DFT results

Ga3IrRu2 (P4/mmm, #123) / r²SCAN / volume: 13.6 Å³/atom
AlPdY4 (F-43m, #216) / r²SCAN / average volume of yttrium atoms by Bader partitioning: 21.5 Å³ / average volume of palladium atoms by Bader partitioning: 35.3 Å³ / average volume of aluminum atoms by Bader partitioning: 34.3 Å³
CuAlIBr3 (P1) / r²SCAN+rVV10 / splitting of the top two valence bands: 0.00 eV
Ag2AsSe2S (Cmc21, #36) / r²SCAN+rVV10 / ρλ figure of merit along the worst transport axis: 163 ×10⁻¹⁶ Ω m²